Computed values

HSE gives a (001)-oriented surface of orthorhombic NaHF<sub>2</sub> (sodium bifluoride) (Pnnm) (thickness t = 10.3 Å) a calculated smallest direct gap of 8.669 eV.
SevenNet-l3i5 (machine-learned potential) gives neutral gallium on the chromium site in orthorhombic Ti<sub>2</sub>Cr<sub>2</sub>GaS<sub>8</sub> (Imm2) (vs. pure elements, 26 atoms/cell) a defect formation energy of 0.72 eV.
HSEsol gives a sheet of CrCl<sub>3</sub> (chromium(III) chloride) a calculated band gap of 4.04 eV.
GGA-PBEsol gives a neutral vacancy on the bromine sublattice (next to 3 Ge) in a sheet of PbGe<sub>2</sub>Br<sub>6</sub> (27-atom supercell) (remark: doubtful) a net spin moment of the cell of 0.500 μB and a largest spin moment on one atom of 0.114 μB.
PET-MAD-S 1.6 (machine-learned potential) predicts that tetragonal Mg<sub>4</sub>AgIn<sub>5</sub> (P4/mmm) has an elastic constant C44 of 9.89 GPa, a Poisson's ratio (Hill average) of 0.357, a longitudinal speed of sound in a polycrystal of 3.411 km/s, a transverse speed of sound in a polycrystal of 1.610 km/s and an elastic Debye temperature of 192.7 K.
r²SCAN0 gives a tin atom occupying an aluminum lattice site in rhombohedral YSc<sub>2</sub>AlO<sub>6</sub> (R3) (1/4 substitution) a calculated widest gap near the Fermi level of 3.751 eV, a calculated gap between filled and empty levels of 2.423 eV, a net spin moment of the cell of 1 μB and a largest spin moment on one atom of 0.231 μB.
HSE predicts that a nitrogen atom occupying an oxygen lattice site in trigonal SrRuTeO<sub>6</sub> (P312) (1/18 substitution) has a lattice constant a of 5.210 Å, a lattice constant c of 5.396 Å, a mean distance from the doped site to its 2 nearest neighbours of 1.912 Å and a change in volume per atom of 0.492 %.
r²SCAN gives a neutral vacancy on the platinum sublattice in hexagonal CaPt<sub>3</sub>B (P-6m2) (30-atom supercell) a largest shift of a host atom of 0.107 Å.